[Cu(CH3O3S)(H2O)5]+ in aqueous media, octahedral, doublet, ligand bound by 1 sulfuryl O; ligand, in any protonation state: methanesulfonate
functional: ωB97M-V/SMD//B3LYP-D4 with no outer waters
Wiberg bond order from Cu to the ligand's sulfuryl O: 0.20
lowest Wiberg index between copper and an aqua ligand: 0.07
highest Wiberg bond index (WBI) between Cu and a coordinated water molecule: 0.19

[Cu(SO4)(OH)]²⁻(aq), linear, singlet, ligand bound by 1 sulfuryl O; ligand, in any protonation state: sulfate
functional: ωB97M-V/SMD//B3LYP-D4 with no outer waters
Wiberg bond order from Cu to the ligand's sulfuryl O: 0.23
bond order between copper and coordinated OH⁻ from Wiberg analysis: 0.30